Computed values

According to DFT (r2SCAN), PdNiSr$_{2}$B$_{2}$N$_{2}$ (space group Pccm, #49) has an incompressibility of 113 GPa.